DFT results

According to harmonic transition-state theory on rev-vdW-DF2, the reaction H2O* + Cl* → HCl* + OH* on Ru/Si-terminated CsCl-type RuSi(110) (remark: this method missed its lab check on barriers) has a log10 of the site-normalized forward rate constant in s⁻¹ at unit coverages, 200 °C of 7.9, a log10 of the site-normalized forward rate constant in s⁻¹ at unit coverages, 300 °C of 8.8, a log10 of the site-normalized forward rate constant in s⁻¹ at unit coverages, 400 °C of 9.5 and a log10 k_b (s⁻¹ per site, unit coverages) at 300 °C of 12.8.

At the harmonic transition-state theory on optB88-vdW//rev-vdW-DF2 level, scission of surface-bound CH3C(C)C(C)CH into surface-bound CH3CC and CHCC on Ru(10-11) (remark: the same calculation in rev-vdW-DF2 missed its lab check on barriers) shows a 200 °C forward rate constant, log10(k/s⁻¹) of 5.2, a 300 °C forward rate constant, log10(k/s⁻¹) of 6.6, a 400 °C forward rate constant, log10(k/s⁻¹) of 7.7 and a log10 k_b (s⁻¹ per site, unit coverages) at 300 °C of 1.8.

At the harmonic transition-state theory on optB88-vdW//rev-vdW-DF2 level, the reaction CH3CH(CH2)CH3* → CH3C(CH2)CH3* + H* on Al/Ni-terminated NiAl(110) (remark: the same calculation in rev-vdW-DF2 missed its lab check on barriers) shows a 200 °C forward rate constant, log10(k/s⁻¹) of 7.2, a 300 °C forward rate constant, log10(k/s⁻¹) of 8.2, a 400 °C forward rate constant, log10(k/s⁻¹) of 8.9 and a log10 k_b (s⁻¹ per site, unit coverages) at 300 °C of 5.4.

According to harmonic transition-state theory on RPBE//rev-vdW-DF2, *MoO2(NH2)Br2 + *H → *MoO2(NH2)Br + *HBr over Mo/N-terminated β-phase Mo2N(001) (remark: a much lower path may exist; only an estimate, as no saddle converged) has a log10 of the site-normalized forward rate constant in s⁻¹ at unit coverages, 200 °C of -8.4, a log10 of the site-normalized forward rate constant in s⁻¹ at unit coverages, 300 °C of -4.9, a log10 of the site-normalized forward rate constant in s⁻¹ at unit coverages, 400 °C of -2.5 and a log10 k_b (s⁻¹ per site, unit coverages) at 300 °C of 3.2.

At the harmonic transition-state theory on rev-vdW-DF2 level, the bond scission of adsorbed WO(C2H5)Cl3 that gives WO(C2H4)Cl3* and H* on tungsten (110) (remark: this method missed its lab check on barriers) shows a 200 °C forward rate constant, log10(k/s⁻¹) of 5.1, a 300 °C forward rate constant, log10(k/s⁻¹) of 6.2 and a 400 °C forward rate constant, log10(k/s⁻¹) of 6.9.

At the harmonic transition-state theory on rev-vdW-DF2 level, the surface reaction CH2C(CH)O(ads) + O(ads) → CH2C(C)O(ads) + OH(ads) on Rh(111) (remark: this method missed its lab check on barriers) shows a log10 of the site-normalized forward rate constant in s⁻¹ at unit coverages, 200 °C of 0.5, a log10 of the site-normalized forward rate constant in s⁻¹ at unit coverages, 300 °C of 2.7, a log10 of the site-normalized forward rate constant in s⁻¹ at unit coverages, 400 °C of 4.3 and a log10 k_b (s⁻¹ per site, unit coverages) at 300 °C of 4.1.

According to harmonic transition-state theory on optB88-vdW//rev-vdW-DF2, H atom transfer from adsorbed AlHF2 to the Al-terminated Al3Ti(110) surface, leaving AlF2* (remark: the same calculation in rev-vdW-DF2 missed its lab check on barriers) has a 200 °C forward rate constant, log10(k/s⁻¹) of 9.3, a 300 °C forward rate constant, log10(k/s⁻¹) of 10.1, a 400 °C forward rate constant, log10(k/s⁻¹) of 10.6, a log10 k_b (s⁻¹ per site, unit coverages) at 300 °C of 10.8 and a log10 of the reaction probability per gas-surface collision at 300 °C of 0.0.

At the harmonic transition-state theory on RPBE//rev-vdW-DF2 level, *CH2OH → *HCHO + *H on t-WSi2(112) (tetragonal phase, Si-terminated) shows a 200 °C forward rate constant, log10(k/s⁻¹) of 2.7, a 300 °C forward rate constant, log10(k/s⁻¹) of 4.3, a 400 °C forward rate constant, log10(k/s⁻¹) of 5.4 and a log10 k_b (s⁻¹ per site, unit coverages) at 300 °C of 0.1.